Simulation summary

r2SCAN gives Mg on Hf's site next to a vacancy of O in monoclinic HfO2 (space group P21/c) (on the O site with 3 Hf neighbours at a mean 2.08 Å, net spin 0 μB at charge +2 and 1 μB at charge +1) (remark: one charge is never the lowest (negative U)) a configuration-coordinate difference ΔQ between the q = +2 and q = +1 equilibrium geometries of 4.84 amu^½ Å and a maximum atomic displacement between charge states +2 and +1 of 0.70 Å.

r²SCAN-D4//ωB97X-D3(BJ) gives the product complex of the gas-phase ligand exchange Rh(hfac)(CO)2 + SiH3N(CH3)2 → Rh(N(CH3)2)(CO)2 + SiH3OC(CF3)(CHC(CF3)(O)) (singlet; hfac: hexafluoroacetylacetonate) (remark: not checked against measurements) a H − H(separated reactants) at 298 K of -23.5 kJ/mol.

harmonic transition-state theory on optB88-vdW//rev-vdW-DF2 gives the reaction Ni(CH2CHCH2)(Cp)* → Ni(CH2CHCH)(Cp)* + H* on Ni-terminated δ-Ni2Si(100) (axes b < a < c) precovered with 13.4 Si per nm² (supercell area of 1.05 nm²) (remark: the same calculation in rev-vdW-DF2 missed its lab check on clean surfaces' barriers; the surface itself rearranges; may be too fast, as any rise to the separated fragments isn't counted) a log10 of the forward rate constant in s⁻¹ at 200 °C of -3.0, a log10 of the forward rate constant in s⁻¹ at 300 °C of -0.1, a log10 of the forward rate constant in s⁻¹ at 400 °C of 1.9 and a log10 of the reactive sticking coefficient at 300 °C of 0.0.

rev-vdW-DF2 gives a 5-layer stack of H-MoTe2 in AbA BcB AbA BcB CaC stacking (sites labeled bottom to top, uppercase for anions and lowercase for cations) (remark: not checked against measurements) an a (fixed at the monolayer value) of 3.523 Å, a potential step (top vacuum minus bottom vacuum) of -117.2 mV and a vertical 2D polarization (up is positive) of -1.038 pC/m.

HSE06 gives an Al–Al defect pair (Al_Y–Al_Y) in cubic yttrium oxide (space group Ia3̄) (charge +1, spin 1/2, on the Y site with 6 O at a mean 2.28 Å and the Y site with 6 O at a mean 2.28 Å, about C1 symmetry, nucleus: Al with 5 O at 1.85 to 1.97 Å, part of the defect, 1.97 Å from the atom with the most spin) (remark: a lower, rearranged state exists) an e²qQ/h of ²⁷Al of 3.19 MHz, a quadrupole asymmetry parameter of 0.68, a site spin magnetisation (Voronoi-cell integration) of -0.010 electrons, a site-projected net spin of s character (PAW sphere) of -0.003 electrons, a site-projected net spin of p character (PAW sphere) of -0.005 electrons and a d-orbital spin population in the atom's PAW sphere of -0.002 electrons.

HISS gives a C dangling bond (backed by three Si, a C adatom over a second-layer C) with added OH near the interface of SiO2 on the polar faces of 4H-SiC (depth 0.4 Å in a-SiO₂ from interface 1, on Si-face 4H-SiC (0001)) (remark: one site in one model; the site was built around H, so may be tight; a lower structure may be missing; the defect moves or rebonds away from this site; its depth differs with its charge; not checked against measurements) an EB vs. free OH radical, positive if bound, constant charge +1 of 2.23 eV and a binding energy (positive if bound) relative to a free OH radical (Fermi level at the VBM of 4H-SiC) of 3.50 eV.

PBEsol gives a single bismuth adatom at the B-type step edge, with its triangular microfacet, on iridium (111) (remark: the same calculation in r2SCAN+rVV10 missed its lab check on barriers) a terrace hopping barrier, upper terrace of 0.245 eV, a step-edge diffusion barrier (hopping along the step's foot) of 0.630 eV, an Ea for step descent by hopping (initial state at the upper step edge) of 0.612 eV and a saddle-point energy for hopping down the step relative to the terrace-diffusion saddle point of 0.186 eV.

r²SCAN+rVV10 gives the band of the antisymmetric deformation of SiH3 bonded to Si (mixed with the antisymmetric deformation of SiH3 bonded to Ge; 2 modes per cell) at the reacting site after the step Si2H6(g) → SiH3* + SiH3* (at neighbouring atoms of two dimers in one row (bare Si and bare Ge)) on Si (001) (2×1 phase, H-capped elsewhere) (2.4 nm² surface cell) (remark: not checked against measurements; the product may have lower forms) a per-cell infrared absorption intensity for light polarized normal to the surface of 4.1 km/mol.